1. BaTa2Se2S4 (space group Cm): PBEsol m_h* (harmonic average over directions) 0.439 m_e
2. intermetallic Pd₂AuSn (space group P4/mmm, No. 123), point defect Cd_Sn, substitution level 1/8: r2SCAN lattice constant a 4.161 Å, lattice constant c 3.874 Å, average bond length at the dopant site (12 nearest neighbors) 2.890 Å, lattice volume change on a per-atom basis -0.362 %
3. CoSi (space group P21/c), (010) surface, 8.7 Å film: r2SCAN density of states within about 0.2 eV of the Fermi energy 0.525 states/eV per atom
4. intermetallic MgHfIr₂ (space group P4/mmm, No. 123), (110) surface plane, t_film = 6.8 Å: r2SCAN (remark: doubtful) E_vac − E_F 4.56 eV
5. Pt3Cu, (110) film, about 10 Å thick ({100} on the underlying cubic axes), with Pd for the outermost Pt: HSE06 theoretical bandgap 0.00 eV
6. strontium tantalum oxide (Sr₂TaO₄) (space group I4/mmm, No. 139), (100) surface plane, t_film = 10.0 Å: HSE06 theoretical bandgap 0.00 eV
7. HfZr₂S₄Se₂ (space group P3m1, No. 156), point defect La_Hf, substitution level 1/4: r2SCAN+D3(BJ)-ATM (remark: doubtful) ΔE_sub 0.97 eV
8. CoCu (space group R3m), Au substituting for Cu (site 4 of 4), 6.25% Au: PBEsol lattice constant a 2.484 Å, lattice constant c 49.75 Å, average bond length at the dopant site (12 nearest neighbors) 2.553 Å, lattice volume change on a per-atom basis 2.014 %
9. intermetallic La₂NiAgZn (space group P2₁/m, No. 11): HSE06 B_0 52 GPa
10. ZrTi4 (space group I4/m), (101) surface, 10.5 Å film: HSEsol (remark: doubtful: it includes the strain energy of another functional's geometry) E_surf 2.18 J m-2
11. Y₃GeC (space group Cmcm, No. 63), neutral point defect Ge_C, 30-atom supercell, referenced to the pure elements: PBEsol energy of formation 0.24 eV
12. thallium tantalum sulfide (Tl₃TaS₄) (space group I4̄3m, No. 217), point defect Ti_Ta, substitution level 1/4: PBEsol ΔE_sub 0.66 eV
13. intermetallic Ti₄Ru₂Ir (space group P1̄, No. 2): r2SCAN mean atomic volume 14.7 Å³ per atom
14. BiAt (space group C2/m, No. 12), point defect Te_Bi (5-fold site), substitution level 1/12: r2SCAN+D3(BJ) (remark: doubtful) ΔE_sub 1.16 eV
15. chalcopyrite silver aluminium telluride, point defect Hg_Ag, substitution level 1/8: revTPSS (remark: doubtful) net μ_spin per cell 0.500 μ_B, max. atomic spin moment m_s 0.125 μ_B
16. RbCuFCl₂ (space group I4/mcm, No. 140), (100) surface plane, t_film = 14.6 Å: LDA (remark: doubtful: the k-mesh, or the interpolation on it, may be too coarse) density of states within about 0.2 eV of the Fermi energy 0.213 states/eV per atom